Simulation summary

According to ωB97X, monoclinic CuAg2NbS3Te in Cm (Cm order with 67% unlike pairs) has a calculated band-gap energy of 6.5 eV. At the r2SCAN+D4 level, CdAl2C in P63/mmc shows a calculated band-gap energy of 0.0 eV. At the rVV10 level, triclinic C4H9NO2Se in P-1 (on the lattice of C4H9NO2S) shows a calculated band-gap energy of 3.5 eV. At the TPSSh level, trigonal gallium aluminum arsenide (GaAl2As3) in P3m1 (+3.6% biaxial strain in the (0001) plane, other dimensions held) shows a calculated band-gap energy of 1.3 eV.